crystal	space group	functional	result
monoclinic SnPtCo2O4	C2/m, #12	GGA-PBEsol	density of electronic states g(E) within roughly 0.2 eV on either side of the Fermi level 0.269 states/eV per atom
Zn2SeTe	P3m1	SCAN	cell volume per atom 25.2 Å³ per atom